HSE06 on r²SCAN geometries gives an In atom (bonded to 5 O; to 4 O without the defect; 3.10 Å from the defect) at interstitial H (charge -1; as a hydroxyl; nearest metals Ga at 2.4 Å, In at 2.6 Å, In at 2.7 Å, Ga at 2.7 Å and Ga at 2.9 Å) in amorphous InGaZnO4 of low density (5.53 g/cm³) (remark: such values missed their lab check, which had only other elements; a learned potential made the glass; metals trap two of the electrons, and in HSE06 such forms are almost never as stable as charge +1) a quadrupole coupling C_Q of ¹¹⁵In of -372 MHz.